DFT results

Q: What does PBEsol ΔSCF on r²SCAN+rVV10 geometries give for a Mo atom (bonded to 5 Cl, and to Al of the surface) of intact adsorbed MoCl5 on clean RuAl(110) (adsorption density 1.00 nm⁻²) (remark: not checked against measurements; at best metastable, as a reacted form is lower; about the mean of a spin-split line; less sure for a transition metal in a compound)?
A: The core-level Mo 3d5/2 binding-energy shift (relative to Mo bonded to 6 C in gaseous hexacarbonylmolybdenum, after adding the adsorbate-free surface's work function) is -1.43 eV.

Task: estimate the r²SCAN ΔSCF on r²SCAN+rVV10 geometries result for a C atom (bonded to H and 2 C, and to Ta of the surface; C-C 1.37 to 1.49 Å, C-surface Ta 2.78 Å; one of 2 alike) of intact adsorbed pyridine on distorted form of the adsorbate-free c-TaN(100) surface (adsorption density 0.65 nm⁻²) (remark: its lab check passed, but had no case like this; the thin slab distorts; the surface is metastable, as it has a lower form; the slab is probably too thin, so it may be 0.4 eV off).
Answer: core-level C 1s binding energy (from the Fermi level, calibrated to one measured line) 284.60 eV

Q: What does r²SCAN+rVV10 give for the etch step *Mo + *Cl → MoCl(g) (the Mo is an adatom, and takes Cl from the terrace) on Mo(110) with a terrace Cl density of 0.9 per nm² (surface area of 1.12 nm² per cell) (remark: not checked against measurements)?
A: The reaction energy (to the adsorbed products, before desorption) is 0.50 eV.

Q: What does r²SCAN with semicore states give for the 12 In atoms in amorphous ternary oxide containing indium and zinc in a mole ratio of 1 to 5 (no defects, quench #2) (remark: such values missed their lab check, which had only other elements; a learned potential made the glass)?
A: The mean size of the quadrupole coupling C_Q of ¹¹⁵In (over all) is 158 MHz, the mean size of the quadrupole coupling C_Q of ¹¹⁵In (over the 8 bonded to 5 O) is 169 MHz and the mean size of the quadrupole coupling C_Q of ¹¹⁵In (over the 4 bonded to 6 O) is 134 MHz.

Q: What does PBE0-D3(BJ) give for gaseous WCl5 (remark: spin-orbit coupling is treated only roughly)?
A: The dipole moment is 0.67 D, the HOMO energy is -6.97 eV, the theoretical HOMO-LUMO gap is 2.32 eV, the zero-point energy is 16.9 kJ/mol and the standard entropy at 298 K is 407 J/(mol K).

Task: estimate the HSE06 result for Cl_As in CuAu-ordered Ga0.5Al0.5As (P-4m2) (alloy with ordered site occupancies).
Answer: distance from the Cl atom to its nearest neighbour, Al (charge 0) 2.31 Å and displacement of the Cl atom from the lattice site (charge 0) 1.06 Å

Task: estimate the r²SCAN+rVV10 result for Si-doped monoclinic Hf0.5Zr0.5O2 (P21/c) with 6.25% of cation sites doped and uncompensated O vacancies on 3.12% of O sites (zero pressure, one Hf15Zr15Si2O62 SQS) (remark: not checked against measurements).
Answer: Hill bulk modulus 194 GPa and Hill shear modulus 89 GPa

Task: estimate the ωB97M-V//r²SCAN+rVV10 result for the reaction [C4H9S]* + MoO2Cl2 → Cl* + [C4H9S]MoO2Cl at a full inhibitor layer of butanethiol (bound by BuSH → C4H9S* + H*; 0.7 per nm²) on a-SiO2 in the dried state (surface concentration of free OH: 1.4/nm²) with Si sites that are strained and exposed (A = 1.45 nm² per cell) (remark: not checked against measurements; one patch of a glass that a learned potential made; the slab has a lower form).
Answer: transition-state energy (relative to the separated reactants) 0.37 eV, activation barrier (from the adsorbed state) 1.11 eV, reaction energy (from the separated reactants to the adsorbed products) -0.60 eV and reaction energy (from the separated reactants to the separated products) 0.26 eV

Q: What does r2SCAN give for the γ-line for a rigid shift of 1/6[11-2] on the (111) plane of TeZn (F-43m) (glide set, biaxially stretched by 2% parallel to the slip plane) (remark: not checked against measurements)?
A: The unstable stacking fault energy (relaxed only along the normal) is 554 mJ/m², the fraction of the slip at the energy's maximum (relaxed only along the normal) is 0.5, the greatest restoring stress (relaxed only along the normal) is 7.32 GPa and the fault energy after the whole slip (relaxed only along the normal) is 31.0 mJ/m².

Q: What does HSE06 on r²SCAN geometries give for Al interstitial at the interstitial-type Frank partial dislocation in Si (Fd-3m) (Burgers vector 1/3⟨111⟩, line along ⟨110⟩, fault plane (111), core structure: 5/7 ring, with every atom fourfold, one defect per 15.4 Å of line) (remark: not checked against measurements)?
A: The most stable charge state (at the core, Fermi level at mid-gap) is -1 e, the most stable charge state (in the bulk, Fermi level at mid-gap) is 1 e, the transition level above the bulk valence band (+1/-1, at the core) is 0.54 eV and the transition level above the bulk valence band (+2/+1, in the bulk) is 0.22 eV.

Task: estimate the unimolecular rate theory on ωB97M-V//PBE0-D3(BJ) result for gaseous SiF3N(CH3)2 (10 Pa in N2 diluent (100 Pa)) (remark: this method missed its lab check on main-group rates).
Answer: log10 of an upper bound on the total one-step unimolecular decomposition rate in s⁻¹ (100 °C) -32.4, log10 of an upper bound on the total one-step unimolecular decomposition rate in s⁻¹ (200 °C) -21.6, log10 of an upper bound on the total one-step unimolecular decomposition rate in s⁻¹ (300 °C) -14.4, log10 of an upper bound on the total one-step unimolecular decomposition rate in s⁻¹ (400 °C) -9.4 and temperature at which an upper bound on the total one-step unimolecular decomposition rate reaches 0.01 s⁻¹ 635 °C

Q: What does r²SCAN+rVV10//rev-vdW-DF2 give for BBB* → B2* + B* on the Si-terminated tetragonal MoSi2(112) surface (remark: not checked against measurements; the surface itself rearranges; an adsorbed atom has sunk below the surface)?
A: The reaction energy (each species adsorbed separately) is 0.27 eV.

Q: What does RPBE on PBEsol geometries give for Sc on W's site at the 1/2⟨111⟩ edge dislocation in W (Im-3m) (Burgers vector 1/2⟨111⟩, line along ⟨112⟩, glide plane (110), one defect per 7.7 Å of line) (remark: the same calculation in r2SCAN missed its lab check)?
A: The binding energy to the dislocation (positive if they attract) is 1.09 eV.

Q: What does B2GP-PLYP-D3(BJ)//ωB97X-D3(BJ) give for the gas-phase DEA channel GeH3(CH=CH2) + e⁻ → C2H3⁻ + GeH3 (remark: not checked against measurements)?
A: The thermochemical threshold energy at 0 K is 3.07 eV.

Task: estimate the HSE06 result for Y on Sc's site in ScAl7N8 (Cm) (an ordered alloy).
Answer: zero phonon line (electron capture at charge +1) 4.88 eV, relaxation energy (electron capture at charge +1) 0.77 eV, mean phonon energy (electron capture at charge +1) 71 meV, lower bound on the Huang Rhys factor (electron capture at charge +1) 10.8, classical barrier to nonradiative capture (electron capture at charge +1) 5.49 eV and emission peak if radiative (electron capture at charge +1) 4.11 eV

Task: estimate the transition-state theory on HSE06-D3(BJ)//r²SCAN+rVV10 result for the reaction [C5H7O2]* + HfI4 → I* + [C5H7O2]HfI3 at a full inhibitor layer of acetylacetone (enol) (bound by Hacac + NH2* → C5H7O2* + NH3; 3.4 per nm²), less one molecule per cell, on amorphous Si3N4, surface groups: 4.3 NH2/nm² + 4.3 NH/nm² (A = 1.16 nm², P = 10 Pa) (remark: not checked against measurements; its edge-sharing tetrahedra may be unusually reactive; one patch of a glass that a learned potential made; the slab has a lower form; with estimated vibrations).
Answer: log10 of the net rate per site in s⁻¹, ignoring competing reactions (150 °C) -12.0, log10 of the net rate per site in s⁻¹, ignoring competing reactions (250 °C) -7.2 and log10 of the net rate per site in s⁻¹, ignoring competing reactions (350 °C) -4.4